First-principles data

Compound; Symmetry; Functional; Result; expt.
LiCa2Br5; Cmcm; r²SCAN+rVV10 shifted to the HSE06 gap; "n_a(589 nm) 1.74; n (E ∥ b, λ = 589 nm) 1.75; real part of the refractive index for E ∥ c at 589 nm 1.76"; -
MnHfV2O6; P1; r²SCAN+U shifted to the HSE06 gap; "real part of the refractive index at 589 nm with the electric field 53° off the b axis 2.22; index of refraction at 8° to the a-axis for a wavelength of 589 nm 2.31; index of refraction at 589 nm for light polarized 44° from the c-axis 2.43"; -
AgCuGaF6; C2/c; r²SCAN shifted to the HSE06 gap; "index of refraction at 40° to the a-axis for a wavelength of 589 nm 1.50; n (E ∥ b, λ = 589 nm) 1.60; index of refraction at 589 nm for light polarized 42° from the c-axis 1.61"; -
t-barium tetrafluorostannate; -; r²SCAN+rVV10 shifted to the HSE06 gap; "n_⊥c (λ = 589 nm) 1.84; real part of the refractive index for E ∥ c at 589 nm 1.75"; -
LaAc4N5; I4; r²SCAN shifted to the HSE06 gap; "n_⊥c (λ = 589 nm) 2.87; real part of the refractive index for E ∥ c at 589 nm 2.81"; -
K2MnSn3O8; R3m; r²SCAN+U shifted to the HSE06 gap; "n_⊥c (λ = 589 nm) 1.81; real part of the refractive index for E ∥ c at 589 nm 1.70"; -
AgCdAlTe3; Cm; r²SCAN+rVV10 shifted to the HSE06 gap; "n (E ∥ b, λ = 589 nm) 2.86; index of refraction at 15° to the a-axis for a wavelength of 589 nm 3.11; index of refraction at 589 nm for light polarized 11° from the c-axis 3.16"; -
WMo2Te6; P-6m2; r²SCAN+rVV10 shifted to the HSE06 gap; "n_⊥c (λ = 589 nm) 5.22; real part of the refractive index for E ∥ c at 589 nm 3.79"; -
Ca4FeN4; Ibca; r²SCAN shifted to the HSE06 gap; "n_a(589 nm) 3.25; n (E ∥ b, λ = 589 nm) 3.25; real part of the refractive index for E ∥ c at 589 nm 3.43"; -
C16H22F4I2N2; P-1; r²SCAN+rVV10 shifted to the HSE06 gap; "index of refraction at 45° to the a-axis for a wavelength of 589 nm 1.62; real part of the refractive index at 589 nm with the electric field 47° off the b axis 1.74; index of refraction at 49° to the a-axis for a wavelength of 589 nm 2.02"; -
C6H2N14O4; P21/c; r²SCAN+rVV10 shifted to the HSE06 gap; "index of refraction at 39° to the a-axis for a wavelength of 589 nm 1.74; n (E ∥ b, λ = 589 nm) 1.89; index of refraction at 589 nm for light polarized 27° from the c-axis 2.12"; -
Nb3SeI4Br3; P3m1; r²SCAN+rVV10 shifted to the HSE06 gap; "n_⊥c (λ = 589 nm) 3.08; real part of the refractive index for E ∥ c at 589 nm 3.42"; -
Zn2InGaO5; P63/mmc; r²SCAN shifted to the HSE06 gap; "n_⊥c (λ = 589 nm) 1.97; real part of the refractive index for E ∥ c at 589 nm 1.96"; -
Ag2MgSnS4; I-4; r²SCAN shifted to the HSE06 gap; "n_⊥c (λ = 589 nm) 2.68; real part of the refractive index for E ∥ c at 589 nm 2.63"; -
KInSe2; C2/c; r²SCAN+rVV10 shifted to the HSE06 gap; "index of refraction at 589 nm for light polarized 4° from the c-axis 2.33; n (E ∥ b, λ = 589 nm) 2.40; refractive index at 589 nm for light polarized almost perpendicular to the bc plane 2.41"; -
C14H10CuO4; P21/c; r²SCAN+rVV10 shifted to the HSE06 gap; "index of refraction at 24° to the a-axis for a wavelength of 589 nm 1.60; n (E ∥ b, λ = 589 nm) 2.09; index of refraction at 589 nm for light polarized 25° from the c-axis 2.33"; -
K2Hg2NiBr8; P-1; r²SCAN+U+rVV10 shifted to the HSE06 gap; "index of refraction at 589 nm for light polarized 13° from the c-axis 1.94; real part of the refractive index at 589 nm with the electric field 54° off the b axis 1.97; index of refraction at 40° to the a-axis for a wavelength of 589 nm 2.27"; -
NbBrCl3; C2/m; r²SCAN+rVV10 shifted to the HSE06 gap; "refractive index along a* (λ = 589 nm) 2.18; real part of the refractive index for E ∥ c at 589 nm 2.50; n (E ∥ b, λ = 589 nm) 2.67"; -
NaMo2(PO4)3; C2; r²SCAN+U shifted to the HSE06 gap; "n (E ∥ b, λ = 589 nm) 1.87; index of refraction at 589 nm for light polarized 11° from the c-axis 1.87; index of refraction at 46° to the a-axis for a wavelength of 589 nm 2.16"; -
zinc indium selenide (ZnIn2Se4); P3m1; r²SCAN+rVV10 shifted to the HSE06 gap; "n_⊥c (λ = 589 nm) 3.19; real part of the refractive index for E ∥ c at 589 nm 4.01"; -
C7H13Cl2N3OPt; P-1; r²SCAN+rVV10 shifted to the HSE06 gap; "index of refraction at 10° to the a-axis for a wavelength of 589 nm 1.67; real part of the refractive index at 589 nm with the electric field 36° off the b axis 1.86; index of refraction at 589 nm for light polarized 17° from the c-axis 1.99"; -
C12H7Cl4NO2S; P-1; r²SCAN+rVV10 shifted to the HSE06 gap; "index of refraction at 589 nm for light polarized 45° from the c-axis 1.70; index of refraction at 41° to the a-axis for a wavelength of 589 nm 1.88; real part of the refractive index at 589 nm with the electric field 45° off the b axis 1.94"; -
Rb2HPO4·2H2O; P21/c; r²SCAN shifted to the HSE06 gap; "index of refraction at 589 nm for light polarized 14° from the c-axis 1.51; n (E ∥ b, λ = 589 nm) 1.52; index of refraction at 43° to the a-axis for a wavelength of 589 nm 1.53"; -
RbLaSe2; R-3m; r²SCAN+rVV10 shifted to the HSE06 gap; "n_⊥c (λ = 589 nm) 2.41; real part of the refractive index for E ∥ c at 589 nm 2.25"; -
TlMoCl5; P-1; r²SCAN+U+rVV10 shifted to the HSE06 gap; "refractive index n for 589 nm light polarised almost normal to the a–b plane 2.10; index of refraction at 7° to the a-axis for a wavelength of 589 nm 2.40; RI (λ = 589 nm, close to the ac-plane normal) 2.46"; -
Ag2PdIrF8; P-1; r²SCAN shifted to the HSE06 gap; "index of refraction at 589 nm for light polarized 41° from the c-axis 1.91; index of refraction at 589 nm for light polarized 49° from the c-axis 2.16; real part of the refractive index at 589 nm with the electric field 32° off the b axis 2.27"; -
chalcopyrite ZnGeP2; I-42d; r²SCAN shifted to the HSE06 gap; "n_⊥c (λ = 589 nm) 3.59; real part of the refractive index for E ∥ c at 589 nm 3.64"; refractive index = 3.0552 (at 12000 nm, in the basal plane, 300 K), refractive index = 3.15 (single crystal, along c)
Y2ScAlS6; R3; r²SCAN shifted to the HSE06 gap; "n_⊥c (λ = 589 nm) 2.65; real part of the refractive index for E ∥ c at 589 nm 2.64"; -
Fe10O11; P-1; r²SCAN+U shifted to the HSE06 gap; "index of refraction at 589 nm for light polarized 36° from the c-axis 2.18; index of refraction at 18° to the a-axis for a wavelength of 589 nm 2.41; real part of the refractive index at 589 nm with the electric field 56° off the b axis 2.46"; -
anatase titanium dioxide; I41/amd; r²SCAN shifted to the HSE06 gap; "n_⊥c (λ = 589 nm) 2.41; real part of the refractive index for E ∥ c at 589 nm 2.36"; refractive index = 2.534 (anatase, at 589 nm, in the basal plane), refractive index = 2.493 (anatase, at 589 nm, along c)
KRhTe2; R-3m; r²SCAN shifted to the HSE06 gap+SOC; "n_⊥c (λ = 589 nm) 4.45; real part of the refractive index for E ∥ c at 589 nm 2.98"; -
TaAsO4; P-1; r²SCAN shifted to the HSE06 gap; "refractive index n for 589 nm light polarised almost normal to the a–b plane 2.10; index of refraction at 46° to the a-axis for a wavelength of 589 nm 2.16; real part of the refractive index at 589 nm with the electric field 42° off the b axis 2.23"; -